DFT results

We ran PBEsol on InMgSe2I in P2/m, #10 and found that its harmonic mean of the directional hole effective masses is 0.435 m_e. We ran LDA on SrCdBiF in P4/nmm and found that its harmonic mean of the directional hole effective masses is 0.358 m_e. When HfSi2GeO8 in P2/m, #10 is calculated with LDA+U, the harmonic mean of the directional hole effective masses is 1.507 m_e. When SrSc2HfO6 in R32 is calculated with PBEsol, the harmonic mean of the directional hole effective masses is 0.813 m_e. When MgCdZnO3 in Cm (+1.5% biaxial strain in the (001) plane, other dimensions held) is calculated with LDA, the harmonic mean of the directional hole effective masses is 0.510 m_e, the E_strain is 4.793 meV/atom and the mean in-plane normal stress in the tension-positive convention is 3.853 GPa. When AlGa5N6 in R3, #146 (-2.4% (0001) biaxial strain) is calculated with PBEsol, the harmonic mean of the directional hole effective masses is 0.523 m_e, the E_strain is 18.66 meV/atom and the mean in-plane normal stress in the tension-positive convention is -11.36 GPa. We ran optB88-vdW on BiSbSe2Te in R3m, #160 and found that its harmonic mean of the directional hole effective masses is 0.187 m_e. We ran r2SCAN on a two-dimensional crystal of SnPb5O6 and found that its harmonic mean of the directional hole effective masses is 6.552 m_e.